DFT results

Task: estimate the GGA-PBEsol result for Mg4HgSe2Te3 [R3m].
Answer: computed band gap 0.76 eV

Q: What does GGA-PBEsol give for TaNb2TiC4 [P2/m] (under +3.6% shear between [100] and [010])?
A: The computed band gap is 0.00 eV.

Task: estimate the HSE result for NaGeP [R3m].
Answer: computed band gap 1.15 eV

Task: estimate the GGA-PBEsol result for Co3FeTi12 [C2/m].
Answer: computed band gap 0.00 eV

Q: What does HSE give for Nb2ScLuSi2 [P21/m]?
A: The computed band gap is 0.00 eV.

Q: What does B3PW91 give for Ca4H6BrCl [C2/m]?
A: The computed band gap is 3.06 eV.

Q: What does HSE give for CoRh3Sb4S4 [R3]?
A: The computed band gap is 1.46 eV.

Task: estimate the optB86b-vdW result for Ta7Ir [Im-3m].
Answer: computed band gap 0.00 eV

Q: What does revTPSS give for HgCdAg4Br8 [Amm2]?
A: The computed band gap is 1.57 eV.

Task: estimate the B3LYP result for Ge2Sb4SeTe7 [Pm] (remark: doubtful).
Answer: computed band gap 0.82 eV

Task: estimate the r²SCAN result for Al3Ru7 [C2/m] (under 2 GPa pressure).
Answer: computed band gap 0.00 eV

Q: What does GGA-PBEsol give for In5AlP6 [Pm] (+2.25% biaxial strain in the (010) plane)?
A: The computed band gap is 0.53 eV.